First-principles data

ScCo3B2 (P6/mmm, No. 191), no spin
functional: r2SCAN
energy of formation: -0.45 eV per atom

Li3CuMo2O8 (R-3m, No. 166)
functional: r2SCAN
volume: 10.8 Å³ per atom

vacancy-ordered double perovskite K2PdBr6
functional: r²SCAN+rVV10
density: 4.18 g/cm³
cohesive energy: 2.79 eV/atom

EuH2B2O5 (Cm, No. 8)
functional: r2SCAN
remark: the magnetic order is undecided
net moment: 0.70 μB per atom